DFT results

When a W atom (bonded to 10 W at 2.64 to 3.25 Å and 1 Hf at 2.70 Å; in the electrode's outer plane) in a stack of W(110)/amorphous HfO2/W(110) stack is calculated with LAK ΔSCF on r²SCAN geometries (remark: atoms' shifts narrowly missed their lab check; one small model of the interface; the stack has a lower, rebuilt form), the W 4f7/2 XPS peak position in binding energy (EF = 0, calibrated to one measured peak) is 30.54 eV and the ΔBE (W 4f, vs. electrode-interior mean) is -0.62 eV.

When an In atom (bonded to 6 O; to 5 O without the defect; 3.86 Å from the defect) at interstitial H (charge +1; as a hydroxyl; nearest metals Zn at 2.3 Å, Zn at 2.3 Å, Zn at 2.5 Å, In at 2.6 Å and In at 2.7 Å) in a-InGaZnO (In:Ga:Zn = 3:1:2) is calculated with LAK on r²SCAN geometries (remark: such values missed their lab check, which had only other elements; a learned potential made the glass; the sign means little, as η is near 1), the ¹¹⁵In NMR quadrupolar coupling parameter C_Q is 122 MHz.

When polar orthorhombic (Pca21) Hf0.5Zr0.5O2 with Ce on 3.12% of the cation sites (stress-free, one quasi-random Zr16Hf15CeO64 cell, single domain, axis 1 the long one and 3 along the polarization as counted from fluorite) is calculated with r²SCAN (remark: not checked against measurements), the second-order elastic constant C44 is 90 GPa, the second-order elastic constant C55 is 86 GPa and the second-order elastic constant C66 is 125 GPa.

When gaseous W(NtBu)2Br2 is calculated with PBE0-D3(BJ), the central-atom-to-ligand W-N distance is 1.732 Å, the central-atom-to-ligand W-Br distance is 2.430 Å, the IAO charge on the central W is 1.27 e and the q(W) of the central atom from Bader analysis is 2.31 e.

When the reaction WOF4(g) + 5/2 Si2H6(g) → WSi2(s) + 2 SiF2(g) + SiO(g) + 15/2 H2(g) is calculated with RPBE//rev-vdW-DF2 (remark: this method missed its lab check, putting depositions too far uphill), the electronic reaction energy ΔEr is 0.44 eV, the free energy of reaction, ΔGr, at 200 °C and a partial pressure of 1 bar for each gas is -3.83 eV, the free energy of reaction, ΔGr, at 300 °C and a partial pressure of 1 bar for each gas is -4.64 eV and the free energy of reaction, ΔGr, at 400 °C and a partial pressure of 1 bar for each gas is -5.44 eV.

When Se on Re's site at the I2 stacking fault on (0001) in Re in P63/mmc is calculated with r²SCAN, the QTAIM charge of Se in the site adjacent to the fault plane is -0.52 e, the d_min(Se–X) at the site nearest the fault plane, X = any neighboring atom is 2.748 Å, the Bader charge of Se far from the fault is -0.55 e, the dNN(Se) far from the fault is 2.784 Å and the relaxation volume Ω_rel in the bulk-like region distant from the fault is 1.7 Å^3.

When yttrium incorporated on the aluminum sublattice in monoclinic Al7BN8 in Cm, no. 8 (an ordered alloy, on the 4b site with 4 N neighbours at a mean 1.90 Å) is calculated with r²SCAN with HSE06 band edges, the E_ZPL (electron capture, initial charge +2) is 3.84 eV, the relaxation energy E_rel (electron capture, initial charge +2) is 3.12 eV, the average phonon energy for electron capture in charge state +2 is 40 meV, the lower bound to the Huang-Rhys S factor for electron capture at a centre in charge state +2 is 77.3 and the classical NMP barrier (e⁻ capture, initial charge state +2) is 0.04 eV.

We ran scalar-relativistic ωB97M-V on an isolated system of one neutral iodine atom and one neutral barium atom (lowest electronic state found, head-on collision, by centre-of-mass energy) (remark: not checked against measurements) and found that its apsis of the collision at 1000 eV is 0.753 Å and its apsis of the collision at 3000 eV is 0.539 Å.

When benzotriazole adsorbed on bare monoclinic ZrO2(-111) (coverage 0.75 per nm², intact) is calculated with HSE06-D3//r²SCAN+rVV10, the binding energy to the surface (negative if bound) is -1.73 eV.

When gaseous Si(nBu)Cl2 (name: butyldichlorosilicon) is calculated with PBE0-D3(BJ)//ωB97X-D3(BJ) (remark: not checked against measurements), the vertical IP is 8.13 eV, the adiabatic ionization potential is 6.76 eV, the electron affinity (vertical) is 1.17 eV and the anion vertical detachment energy is 2.80 eV.

We ran scalar-relativistic MP2 on an isolated pair of neutral P and Cl atoms (lowest electronic state found, spin-unrestricted) (remark: unlike r2SCAN's) and found that its net number of unpaired spins at a separation of 0.4 Å is 2, its net number of unpaired spins at a separation of 0.45 Å is 2, its net number of unpaired spins at a separation of 0.5 Å is 2, its net number of unpaired spins at a separation of 0.6 Å is 2 and its net number of unpaired spins at a separation of 0.7 Å is 2.

When the gas-phase dissociative electron attachment e⁻ + BH2(SMe) → BH2 + SMe⁻ is calculated with CCSD(T)//ωB97X-D3(BJ) (remark: not checked against measurements), the minimum energy thermochemically required for the reaction at 0 K is 2.95 eV.

We ran transition-state theory on rev-vdW-DF2//r²SCAN+rVV10 on the reaction [C11H19O2]* + RuO4 → [C11H19O2]O2RuO2* at a full inhibitor layer of 2,2,6,6-tetramethyl-3,5-heptanedione (enol) (bound by Hthd + NH2* → C11H19O2* + NH3; 1.7 per nm²), less one molecule per cell, on NH2/NH-terminated amorphous Si3N4 (4.3 NH2/nm², 4.3 NH/nm²) (1.16 nm² cell, gas at 10 Pa) (remark: not checked against measurements; its edge-sharing tetrahedra may be unusually reactive; one patch of a glass that a learned potential made; the product can fall back, so it assumes a further step that takes 1 s; the reference layer relaxed to a lower form; the slab has a lower form; with estimated vibrations) and found that its log10 of the net rate per site in s⁻¹ at 150 °C, ignoring competing reactions is 0.8, its log10 of the net rate per site in s⁻¹ at 250 °C, ignoring competing reactions is -1.7 and its log10 of the net rate per site in s⁻¹ at 350 °C, ignoring competing reactions is -3.5.

When w-Al0.667Ca0.167Si0.167N with a 180° domain wall on (10-10) (the zigzag inversion boundary IDB*, one random arrangement of 216 sites) is calculated with r²SCAN+rVV10, the a (single domain) is 3.185 Å and the unit-cell parameter c in the single-domain state is 5.067 Å.

When a Zn atom (bonded to 4 O; 3.72 Å from the defect) at interstitial H (charge -1; as a hydroxyl; nearest metals Ga at 2.5 Å, Zn at 2.5 Å, In at 2.6 Å, In at 2.6 Å and Zn at 3.3 Å) in a-InGaZnO4 obtained at a quenching rate of 3 K ps⁻¹ is calculated with HSE06 on r²SCAN geometries (remark: such values missed their lab check; a learned potential made the glass; it may ionize in a larger cell; metals trap two of the electrons, and in HSE06 such forms are almost never as stable as charge +1), the ⁶⁷Zn quadrupolar coupling constant C_Q is 16.5 MHz.

When P42/nmc HfO2 containing 6.25 cation% Si and non-compensating O vacancies on 1.56% of the O sublattice (stress-free, one quasi-random Hf30Si2O63 cell) is calculated with HSE06 on r²SCAN+rVV10 geometries (remark: not checked against measurements; the tetragonal cell is distorted, and is tetragonal only on average), the computed bandgap energy (counting any defect levels) is 2.53 eV.

We ran rev-vdW-DF2 on r²SCAN+rVV10 geometries on the reaction P-O + H2 → P-H + H-O of one molecule with one P-O bond in BPSG dielectric containing three boron and two phosphorus atoms per 14 silicon atoms (represented by Si28B6P4O75) (at one 1.56 Å bond picked as typical, with the attacked P bonded to 4 O, and the leaving O to 1 P and 1 Si at an angle of 143° to the bond) (remark: the same calculation in r2SCAN+rVV10 missed its lab check on reaction energies; the glass is a bond-switching model) and found that its reaction energy relative to the gas-phase molecule and the pristine glass (negative = exothermic) is 0.53 eV.

We ran ωB97M-V//ωB97X-D3(BJ) on the reactant complex of the gas-phase insertion MoH2Cp2 + SiH2 → MoH(SiH3)Cp2 (singlet) (remark: not checked against measurements) and found that its relative enthalpy at 298 K (vs. separated reactants) is -96.9 kJ/mol.

When CF3 adsorbed on a free monolayer of MoS2 (coverage 0.72 per nm², intact) is calculated with r²SCAN+rVV10, the shortest adsorbate-surface C(ads)···S(surf) contact (non-bonded) is 3.23 Å and the largest change in C-F bond length on adsorption is 0.000 Å.

When CN on Si-terminated TiSi(210) (b < c < a setting) is calculated with r²SCAN+rVV10//rev-vdW-DF2 (remark: the same calculation in rev-vdW-DF2 missed its lab check), the formation energy (gas-phase references: CH4, NH3, H2) is 2.29 eV.

We ran PBEsol on r²SCAN+rVV10 geometries on N in place of O at the 180° domain wall on (110) in polar orthorhombic (Pca21) Hf0.5Zr0.5O2 (with the tetragonal pattern reversed and the polar layers in register, cations ordered in planes that alternate along c, charge -1, defect at (0.25, 0.75, 0.25) of the non-polar parent's cell, 3-fold O site, one defect per 74 Å² of wall, wall moving with oxygen crossing the cation plane) (remark: not checked against measurements; depends on the cell's width; uncorrected for its images' field, which can attract the wall) and found that its activation energy for the domain wall to step through the defect (easier direction) is 0.233 eV, its barrier to the wall stepping through the defect in the less favorable direction is 0.326 eV, its highest overall energy barrier for domain-wall motion past the defect in the easier direction is 0.346 eV and its overall migration barrier of the domain wall past the defect in the harder direction is 0.346 eV.

We ran PBEsol on rescaled r²SCAN geometries on a freestanding 0.43-nm-thick (0001)-oriented thin film of hexagonal TaN (tantalum nitride) in P-6m2, no. 187 (3 atomic layers, both faces Ta-terminated) (remark: not checked against measurements) and found that its formation energy per atom relative to the bulk compound at 0 K (chemical potential of excess atoms taken from tantalum metal) is 1.037 eV per atom and its nominal-area surface energy γ (0 K, excess atoms at the chemical potential of bulk Ta metal) is 3.37 J/m².

We ran rev-vdW-DF2//r²SCAN+rVV10 on the reaction CH3* + H* → CH4(g) (recombinative desorption) at two neighbouring top atoms (Si-CH3 and Si-H) on otherwise hydrogen-terminated Si(111) surface (1.15 nm² cell) (remark: not checked against measurements; a state with two lone dangling bonds may have a lower, spin-polarized form) and found that its ΔE_rxn (to separated products) is 2.14 eV, its reaction energy (to the adsorbed products, before desorption) is 2.03 eV and its desorption energy of the gas-phase product is 0.11 eV.

We ran rev-vdW-DF2 on the band of the torsion of OH bonded to Si (mixed with the bend of OH bonded to Hf; one mode per cell) at the reacting site after the step Hf-O-H* + SiH3(NiPr2) → Hf-O-SiH3* + HNiPr2 (earlier: HfCl4 binds at O-H and loses Cl as HCl, then H2O replaces the grafted group's Cl with OH, releasing HCl (three times)) on Q³ α-cristobalite SiO2(101) surface (4.9 SiOH nm⁻²) (1.6 nm² cell) (remark: such values missed their lab check in r2SCAN+rVV10; the product may have lower forms) and found that its harmonic frequency ω is 802 cm-1.

We ran harmonic transition-state theory on r²SCAN+rVV10//rev-vdW-DF2 on the loss of one H atom from adsorbed Rh(CH2CHCH2)(CO)2 to the Rh(111) surface, leaving Rh(CH2CHCH)(CO)2* and H* (remark: the same calculation in rev-vdW-DF2 missed its lab check on barriers; the slab's lower magnetic state isn't used) and found that its log10 of the forward rate constant in s⁻¹ at 200 °C is 8.0, its log10 of the forward rate constant in s⁻¹ at 300 °C is 8.7, its log10 of the forward rate constant in s⁻¹ at 400 °C is 9.3, its log10 of the reverse reaction rate per site in s⁻¹ at unit coverages and 300 °C is 5.3 and its log10 of the reaction probability per gas-surface collision at 300 °C is 0.0.

We ran r²SCAN on an unsupported nanowire of diameter 1.24 nm with its axis along [110], made of cubic Ir in Fm-3m, no. 225 (23 atoms per repeat) (remark: magnetic here, unlike the bulk, perhaps spuriously; functionals differ widely on its moments; its moments gain little, and may vanish with more k-points; a lower magnetic state may have been missed) and found that its max. site magnetic moment is 0.36 μ_B, its minimum atomic magnetic moment m_min (negative when opposite to the largest moment) is -0.28 μ_B and its net magnetic moment per 23-atom cell (sum of atomic moments) is 0.34 μ_B.

When an O atom (neighbours Zn at 1.98 Å (which has 4 O), Zn at 2.01 Å (4 O), In at 2.15 Å (5 O), In at 2.33 Å (4 O); 3.18 Å from the defect) at an O vacancy (charge +1; the missing O was bonded to 1 In and 3 Zn; nearest metals Zn at 1.9 Å, Zn at 2.5 Å, In at 2.5 Å, Zn at 2.7 Å and Zn at 3.0 Å) in amorphous indium-zinc oxide (1:2 In:Zn) is calculated with r²SCAN (remark: not checked against measurements; a learned potential made the glass; this form is never the stable one in HSE06), the oxygen-17 isotropic hyperfine coupling (HFC) is -81.0 MHz, the ¹⁷O hyperfine coupling Axx (smallest-magnitude principal value) is -63.0 MHz, the ¹⁷O hyperfine principal value (intermediate in magnitude) is -63.0 MHz and the principal ¹⁷O hyperfine coupling constant of largest magnitude is -117 MHz.

When one extra Cu atom in 7% F fluorosilicate glass (SiOF) (mean over cells' lowest sites) is calculated with r²SCAN (remark: not checked against measurements; the glass is a bond-switching model), the double donor level (2+/+) above Ev is 0.17 eV and the transition level (+/−) above Ev is 4.57 eV.

When wurtzite AlN co-doped with Li (16.7% of cation sites) and P (16.7% of cation sites) (stress-free, one quasi-random Al32Li8P8N48 cell) is calculated with GGA-PBEsol (remark: not checked against measurements), the cell length a is 3.100 Å and the c is 4.925 Å.

When antipolar orthorhombic (Pbca) ZrO2 with Y on 6.25% of the cation sites and compensating vacancies on 1.56% of the O sites, with the dopants filling adjacent cation planes in turn, normal to the polar phase's c axis (stress-free, Zr30Y2O63 cell) is calculated with r²SCAN, the shortest pseudocubic lattice parameter is 5.063 Å, the intermediate pseudocubic lattice parameter is 5.125 Å and the largest pseudocubic lattice parameter is 5.277 Å.

When the dissociation step *OC(O)C(O)CC(O)O → *CC(O)C(O)O + *CO2 on the (111) facet of Cu is calculated with r²SCAN+rVV10//rev-vdW-DF2 (remark: the same calculation in rev-vdW-DF2 missed its lab check), the activation barrier relative to the adsorbed reactant is 0.86 eV.

We ran HSE on tellurium incorporated on the oxygen sublattice in monoclinic HfO2 (on the O site with 4 Hf neighbours at a mean 2.20 Å, net spin 1 μB at charge +3 and 0 μB at charge +2, in a metastable form at charge +2) (remark: it has rearranged away from the named sites; one charge is never the lowest (negative U); such barriers missed their lab check, and real ones can be far lower) and found that its height of the crossing point above the initial-state minimum in the configuration coordinate diagram, electron capture at q = +3 is 0.86 eV and its Marcus barrier for electron capture in charge state +3 is 0.87 eV.